According to harmonic transition-state theory on r²SCAN+rVV10//rev-vdW-DF2, surface decomposition of CH3CHCH2* to CH3CHCH* + H* on the Si termination of NiSi2(111) (remark: the same calculation in rev-vdW-DF2 missed its lab check on barriers) has a log10 k_fwd (s⁻¹) at 200 °C of 0.1, a log10 k_fwd (s⁻¹) at 300 °C of 2.4, a log10 k_fwd (s⁻¹) at 400 °C of 4.0, a lg(k_rev/s⁻¹) at 300 °C, site-normalised, unit coverages of 1.9 and a log10 of the reactive sticking probability at 300 °C of -5.2.

At the harmonic transition-state theory on rev-vdW-DF2 level, Cl loss from adsorbed MoO(OH)Cl2 to give MoO(OH)Cl* and Cl* on β-Mo2N(001) with Mo/N termination (remark: this method missed its lab check on barriers) shows a log10 k_fwd (s⁻¹) at 200 °C of 7.6, a log10 k_fwd (s⁻¹) at 300 °C of 8.6, a log10 k_fwd (s⁻¹) at 400 °C of 9.3 and a lg(k_rev/s⁻¹) at 300 °C, site-normalised, unit coverages of 8.9.

At the harmonic transition-state theory on RPBE//rev-vdW-DF2 level, the reaction SiCl2CH3* → SiClCH3* + Cl* on Ir(111) shows a log10 k_fwd (s⁻¹) at 200 °C of 7.4, a log10 k_fwd (s⁻¹) at 300 °C of 8.2, a log10 k_fwd (s⁻¹) at 400 °C of 8.9 and a lg(k_rev/s⁻¹) at 300 °C, site-normalised, unit coverages of 6.6.

According to harmonic transition-state theory on RPBE//rev-vdW-DF2, the fragmentation of adsorbed SiClN(CH3)2 into N(CH3)2 and SiCl adspecies on Si-terminated NbSi2(10-12) has a log10 k_fwd (s⁻¹) at 200 °C of 10.1, a log10 k_fwd (s⁻¹) at 300 °C of 10.7, a log10 k_fwd (s⁻¹) at 400 °C of 11.1 and a lg(k_rev/s⁻¹) at 300 °C, site-normalised, unit coverages of 7.1.